Ca5Ga2Sb6 (Pbam): theory against experiment

### Density
| source | value | notes |
|---|---|---|
| r²SCAN | 4.68 g/cm³ | calculated |
| r2SCAN+rVV10 | 4.76 g/cm³ | calculated |
| expt. | 4.7 g/cm³ | orthorhombic, from X-ray cell |